[phonons alone in r2SCAN, at 300 K] Ti3SiO (space group Cmcm, #63): r2SCAN electron mean free path at 300 K, including any spin-orbit correction = 7.1 nm, electron-phonon resistivity ρe-ph at T = 300 K = 30.09 μΩ-cm
[r2SCAN+DMFT at 600 K with a fixed double counting] TiCr3Mn2B4 (space group Amm2), double counting: fixed, bands: r2scan, kelvin: 600, wavelength: 5000: paramagnetic gap from the DMFT optics calculation = 0.0 eV, reflectivity at 5000 nm (DMFT) = 87 %, DMFT absorption coefficient at 5000 nm = 33.2 per μm, conductivity spectral weight from 0 to 0.5 eV in DMFT, normalised to its band-theory value = 89 %, α_sol (flat surface, DMFT) = 39.7 %, visible light transmittance of a 10 nm metal film (DMFT) = 19 %
[Boltzmann equation in r2SCAN] MgCu2SiSeS3 (space group Cm, #8): relative coherence contribution to the lattice thermal conductivity at 300 K (r2SCAN) = 2.54 %, r2SCAN Boltzmann-transport lattice thermal conductivity anisotropy (highest/lowest direction) at 300 K = 1.18, κ_lat along the lowest-conductivity axis (T = 300 K, BTE, r²SCAN) = 4.77 W/mK, mean relative phonon linewidth at 300 K (r2SCAN) = 2.7 %, average lattice thermal conductivity at 300 K from the Boltzmann transport equation with r2SCAN = 5.34 W/mK
[DFT (r2SCAN)] GaK3S3 (space group P2_1/c, #14): theoretical density = 2.41 g/cm^3, energy above the lowest-energy combination of other phases = -22 meV atom⁻¹, crystal binding energy relative to isolated atoms = 3.36 eV per atom
[r2SCAN+U] InV3O8 (space group P1): cell volume per atom = 12.4 Å3/atom
[DFT (r2SCAN)] ZrSc5N4 (space group C2/m, #12), (11-2) surface: workfunction = 2.60 eV
[Boltzmann equation in r2SCAN+rVV10] IrSbSe4 (space group P-1), temperature: 300: average lattice thermal conductivity at 300 K from the Boltzmann transport equation with r2SCAN = 2.97 W/mK, lattice thermal conductivity along the least conductive direction at 300 K (dispersion-corrected r2SCAN) = 2.042 W/mK, r2SCAN Boltzmann-transport lattice thermal conductivity anisotropy (highest/lowest direction) at 300 K = 2.11, r2SCAN+vdW average phonon linewidth-to-frequency ratio at 300 K = 1.4 %, off-diagonal share of the lattice thermal conductivity at 300 K from r2SCAN Boltzmann transport = 4.11 %
[DFT (r2SCAN)] PdCo (space group Cmcm, #63): ΔHf = 0.03 eV per atom
[DFT (r2SCAN)] Ni5FeP (space group P4/mmm, #123): highest magnetic moment on any atom = 3.37 μB, μ0M = 0.00 T, spin polarization ratio at the Fermi energy (absolute value) = 0.00 %, lowest energy among non-FM spin configurations, referenced to FM = -22 meV per magnetic atom
[DFT (r2SCAN)] orthorhombic Ba2SiO4: lattice thermal conductivity along the most conductive direction at 300 K (BTE, r2SCAN) = 1.33 W/mK
[DFT (r2SCAN)] ZnIr2Ho2 (space group Immm, #71): cell volume per atom = 19.6 Å3/atom
[AMSET without the carriers' screening of phonons (r2SCAN's bands fitted to HSE06's, with spin-orbit coupling)] BiSiTe3 (space group P-31m, #162): Fröhlich scattering fraction for electrons in the impurity-free crystal at 600 K = 95 %, AMSET peak σS² along the most favourable axis divided by σS² along the least favourable axis at equal n-type doping and 600 K = 7.8, AMSET power factor at 600 K and optimal electron doping along the most favourable axis = 7.0 μW/(cm K²), electrical conductivity at an electron concentration of 10¹⁹ cm⁻³ and 600 K (AMSET) = 151 S/cm, μe (n = 10¹⁹ cm⁻³, 600 K, AMSET) = 94 cm² V⁻¹ s⁻¹
[hybrid DFT (HSE06)] MoYN3 (space group C2/c, #15): theoretical band-gap energy = 3.05 eV
[hybrid DFT (HSE06)] MgSnO3 (space group R3c), temperature: 300: κph at 300 K along the most thermally conductive direction, from the BTE at the HSE06 level = 19.30 W/mK, κL,avg (300 K, isotopically pure, BTE, HSE06) = 17.34 W/mK, Γ_4ph/Γ_total of heat-carrying modes (300 K, BTE, HSE06) = 2.9 %, MFP below which phonons contribute 50% of κ_lat at 300 K (HSE06, BTE) = 82.7 nm, κ_lat (a axis, 300 K, HSE06 BTE) = 15.71 W/mK, lattice thermal conductivity along the b axis at 300 K from the Boltzmann transport equation with HSE06 = 15.71 W/mK [experiment: MgSnO3 (phase not stated): thermal conductivity = 0.0761 W/(cm K) (317.3 K, bulk density 5.18 g/cm3, water absorption 0.26%)]
[Boltzmann equation in r2SCAN+rVV10] Mn3LiCl8 (space group C2/m, #12): wave-like tunneling fraction of the lattice thermal conductivity at 300 K from r2SCAN with van der Waals corrections = 17.6 %, r2SCAN+vdW average phonon linewidth-to-frequency ratio at 300 K = 7.0 %
[r2SCAN+U] NiK2O2 (space group I4/mmm, #139): theoretical density = 2.85 g/cm^3, energy above the lowest-energy combination of other phases = -27 meV atom⁻¹
[DFT (r2SCAN)] FeSiB (space group C2/m, #12): theoretical density = 5.25 g/cm^3, energy above the lowest-energy combination of other phases = 56 meV atom⁻¹, crystal binding energy relative to isolated atoms = 5.34 eV per atom, N(EF) = 0.09 per eV per atom
[strained cells' stresses (r2SCAN+rVV10)] Al2MgSiN4 (space group I-42m, #121): longitudinal elastic modulus (AMSET input) = 363 GPa
[DFT (r2SCAN)] LiMnTiO4 (space group C2/c): theoretical density = 3.93 g/cm^3, energy above the lowest-energy combination of other phases = 25 meV atom⁻¹, crystal binding energy relative to isolated atoms = 5.64 eV per atom
[DFT (r2SCAN)] ZnLaSbO (space group P4/nmm, #129): theoretical direct band gap = 0.19 eV
[DFT (LDA)] In4SbTe3 (space group I4/mmm, #139): spin-fluctuation contribution μs to the electron-electron repulsion = 0.03
[G0W0 from r2SCAN] AgZnInSe3 (space group Cm) (remark: or more): mh* (G0W0, heaviest direction) = 50 m0
[r2SCAN+rVV10] Sc2O2S (space group P6_3/mmc, #194), (0001) surface: specific surface energy = 1.16 J m-2
[Meep, on r2SCAN] Pt3Fe13 (space group Pm-3m, #221): extinction ratio of the wire-grid polariser at a wavelength of 248 nm = 20.4 dB, TM transmittance of the wire-grid polarizer at 248 nm = 45 %
[r2SCAN+rVV10] VSiO3 (space group C2/c, #15): cell volume per atom = 10.3 Å3/atom
[Meep, on r2SCAN+U with the gap of HSE06] Ca2Co3O8 (space group P-1): extinction ratio of the wire-grid polariser at a wavelength of 365 nm = 10.7 dB, TM transmittance of the wire-grid polarizer at 365 nm = 80 %
[r2SCAN+U] CrGaMgO4 (space group P4_122, #91): G = 100 GPa, modulus of elasticity = 256 GPa
[hybrid DFT (HSE06)] ScTe5 (space group P2_1/c, #14): theoretical direct band gap = 0.94 eV
[an optimally tuned hybrid (PBE-based)] ZrHfO4 (space group P2_1/c, #14): tuned fraction of short-range exact exchange = 26.7 %, second central moment of the Wannier function used in the tuning procedure = 1.14 Å²
[DFT (r2SCAN)] Sc6InS3 (space group P21/m) (remark: the magnetic order is undecided): total magnetic moment per atom = 0.00 μ_B/atom
[DFT (r2SCAN)] BaCu2Ge (space group R-3m): G = 26 GPa, modulus of elasticity = 69 GPa
[DFT (r2SCAN)] Ag8Pd3 (space group C2/m, #12): ΔHf = -0.07 eV per atom